With r²SCAN, we obtain for IrCr$_6$Si (space group Pm$\bar{3}$, cubic) (no spin) a volume of 11.8 Å^3/atom.
With an independent-particle absorption spectrum (r2SCAN, shifted to HSE06's gap), we obtain for Hg3GeF6 (space group R-3) a high-frequency dielectric constant ε$_∞$ in the independent-particle approximation of 4.19 and a calculated energy of the absorption threshold above the fundamental gap of 0.44 eV.
With r²SCAN, we obtain for AlMg$_2$B$_6$ (space group P6/mmm, hexagonal) a volume of 9.1 Å^3/atom.
With a learned potential, which relaxed it where DFT didn't, we obtain for Pt$_4$RbP$_3$ (space group P4/mmm, tetragonal) an average atomic volume at the MLIP-relaxed geometry of 18.98 Å^3/atom, an E$_{form}$ (relaxed and evaluated with an ML potential) of -0.346 eV per atom and a ΔE$_{hull}$ from MLFF-only structural relaxation of 171 meV per atom.
Calculations on GaIn$_3$Sb$_2$Se$_4$ (space group R3m, rhombohedral) with r2SCAN+rVV10 yield a density ρ of 5.43 g cm⁻³ and a cohesion energy of 3.23 eV per atom.
With r2SCAN+rVV10, we obtain for NiScSi$_3$ (space group Cmmm, orthorhombic) a volume of 15.0 Å^3/atom.
Calculations on BaYIr4 (space group F-43m) with r²SCAN yield a volume of 19.0 Å^3/atom.
With optB86b-vdW, we obtain for AgPtTe3 (space group R3m) a volume of 26.7 Å^3/atom.